Compound	Symmetry	Case	Theory	Remark	Result
initially bare MgO(100), after replacing 8.5 O per nm² by 2 F each	-	1.41 nm² cell	r2SCAN+rVV10	a rebuilt layer, which a real surface needn't reach	E_vac(modified) − E_vac(unmodified), each relative to the potential deep in the slab 1.59 eV
Si4O5N2 glass	-	one triplet O2 molecule, bottleneck of one supercell, Si7N3O4 ring, centered 2.1 Å from the nearest atom of the pristine host, shortest guest–host distance 2.40 Å for O···O	r2SCAN on r2SCAN+rVV10 geometries	not checked against measurements; a learned potential made the glass; the search can miss sites where the gas takes an electron or reacts	permeation barrier (highest point on the lowest-barrier path through the glass, relative to the free gas) 1.96 eV; diffusion activation energy E_D (maximum along the most favourable pathway through the glass, measured from the most stable site) 1.92 eV
wurtzite AlN	P6_3mc	chromium hopping between interstitial positions, path: the lowest for long-range travel within one plane, charge 0	GGA-PBEsol	a change of spin could lower the barrier; the supercell may bias an open shell's anisotropy; not checked against measurements	lowest eigenvalue of the saddle-point elastic dipole tensor relative to the orientation-averaged ground state (positive for lattice expansion) 2.7 eV; intermediate principal component of the activation elastic dipole, saddle point minus orientation-averaged ground state (positive if it expands the crystal) 5.9 eV; max. principal value of the migration dipole tensor, transition state minus orientational average of the ground state (> 0 for expansion) 24.5 eV
MoO2(NH2)Cl2 on β-Mo2N(001) with both Mo and N atoms in the terminating layer	-	-	RPBE//rev-vdW-DF2	the same calculation in rev-vdW-DF2 missed its lab check	formation energy referenced to solid Mo and gas-phase HCl, NH3, H2O and H2 -4.34 eV
gas-phase reaction Fe(thd)2 → Fe(thd) + thd	-	thd: 2,2,6,6-tetramethyl-3,5-heptanedionato	ωB97M(2)//PBE0-D3(BJ)	not checked against measurements; a ground state's spin is unsure	bond-breaking enthalpy at 298 K 480.8 kJ mol⁻¹
3-layer stack of WSi2N4 in AbBcBbA BcCaCcB CaAbAaC stacking	-	stacking sequence read from the bottom up, capital letters denote anions	HSE06 on r2SCAN+rVV10 geometries	not checked against measurements	ΔV (electrostatic potential averaged over atomic sites, layer 2 − layer 1, counted from the bottom) 131.6 mV; ΔV (electrostatic potential averaged over atomic sites, layer 3 − layer 2, counted from the bottom) 124.3 mV
YCuIn	P-62m	after r2SCAN structural relaxation	HSE	-	mean Fermi velocity v_F 6.56 ×10⁵ m/s
O-covered Mo(110) (0.50 ML, threefold sites, 2×1)	-	surface Mo atom (bonded to H, O and 10 Mo; 1.2 Å below the adsorbate-free surface's top heavy atom) beside reacted MeSH (split into CH3S (on Mo) and H (on Mo)), areal coverage of 0.89 per square nanometer	r2SCAN ΔSCF on r2SCAN+rVV10 geometries	its lab check passed, but had no case like this; other products may be lower	binding energy of the Mo 3d5/2 photoemission line (zero at the Fermi level, calibrated using one measured line) 228.08 eV; Mo 3d5/2 chemical shift referenced to the substrate's own Mo 3d5/2 line 0.18 eV; initial-state contribution to the Mo 3d5/2 core-level shift relative to the substrate peak 0.28 eV; Mo 3d5/2 final-state shift vs. the substrate line -0.10 eV
isolated Mo adatom on Ru(0001) under 3% biaxial tensile strain	-	-	transition-state theory on r2SCAN+rVV10	not checked against measurements	site-to-site jump frequency per path along the easiest direction at 25 °C 1600 s⁻¹; site-to-site jump frequency per path along the easiest direction at 100 °C 110000 s⁻¹; site-to-site jump frequency per path along the easiest direction at 250 °C 1.5e+07 s⁻¹; site-to-site jump frequency per path along the easiest direction at 400 °C 2.2e+08 s⁻¹
P42/nmc-phase HfO2 whose cation sites are 6.25% La and whose O sites are 1.56% vacant, the vacancies compensating the dopant	-	cell and ions relaxed to zero stress, single Hf30La2O63 SQS cell	r2SCAN+rVV10	the tetragonal cell is distorted, and is tetragonal only on average	effective CN of La 7.8; mean bond length around La 2.440 angstrom; effective CN of Hf 6.7; mean bond length around Hf 2.135 angstrom; effective CN of O 3.4; mean bond length around O 2.145 angstrom
ferroelectric Pca2_1 Hf0.5Zr0.5O2(001) film sandwiched between W(110) electrodes under short-circuit conditions	-	8 cation planes thick, ordered alloy, bcc W strained to fit the film, abrupt single-domain model, polarization counted from cubic fluorite, with 1/2 H added for each outermost cation at its top interface, polarized toward the top interface, at the interface that the polarization points toward	r2SCAN+rVV10	not checked against measurements	z(outermost O) − z(outermost cations) in the film (z pointing outward) 0.89 angstrom
amorphous Si3N4 with 4.3 NH2 and 4.3 NH per nm²	-	reaction C4H7O2* + H* → nPrCOOH at a full inhibitor layer of butanoic acid (bound by nPrCOOH + NH2* → C4H7O2* + NH3; 4.3 per nm²), 1.16 nm² cell	transition-state theory on optB88-vdW//r2SCAN+rVV10	r2SCAN+rVV10 missed its lab check on layers' densities and losses; a higher saddle may lie on the way; its edge-sharing tetrahedra may be unusually reactive; one patch of a glass that a learned potential made; the slab has a lower form; with estimated vibrations	log10 of the forward rate constant in s⁻¹ at 250 °C -11.6
adsorbed HCN on Si-terminated tetragonal WSi2(112)	-	-	optB88-vdW//rev-vdW-DF2	the same calculation in rev-vdW-DF2 missed its lab check; the surface itself rearranges	energy of adsorption (negative = exothermic) -1.53 eV; formation energy (gas-phase references: CH4, NH3, H2) 1.57 eV
InGaZnO4 in the amorphous phase	-	H atom (of a hydroxyl; nearest O at 0.983 and 1.80 Å; its O has Ga at 1.96 Å (which has 4 O), Zn at 2.03 Å (4 O), In at 2.48 Å (5 O)) at interstitial H (charge -1; as a hydroxyl; nearest metals Zn at 2.3 Å, Ga at 2.4 Å, Zn at 2.6 Å, Ga at 2.7 Å and Zn at 2.7 Å)	LAK on r2SCAN geometries	such values missed their lab check, which had only other elements; a learned potential made the glass; the structure isn't a minimum in HSE06; it may ionize in a larger cell; metals trap two of the electrons, and in HSE06 such forms are almost never as stable as charge +1; includes a lasting rearrangement of the glass	²H quadrupolar coupling constant (C_Q) 0.233 MHz; EFG asymmetry parameter η 0.02
clean Ge(001)-2×1	-	reaction SiH3CH3(g) → SiH2CH3* + H* (dissociative adsorption) at neighbouring atoms of two dimers in one row (bare Ge and bare Ge), 2.56 nm² cell	r2SCAN+rVV10	-	R(Si-Ge) in the transition-state geometry, new bond 2.80 angstrom; R(H-Ge) in the transition-state geometry, new bond 1.79 angstrom; transition-state interatomic distance of the Si–H bond broken in the reaction 1.74 angstrom; ν_i(TS), lower bound 314 cm^-1
the gas-phase reaction BMe2(OEt) → BHMe2 + MeCHO	-	-	transition-state theory on ωB97M(2)//PBE0-D3(BJ)	not checked against measurements	lg(k∞/s⁻¹) at T = 200 °C -11.4; lg(k∞/s⁻¹) at T = 300 °C -7.0; lg(k∞/s⁻¹) at T = 400 °C -3.9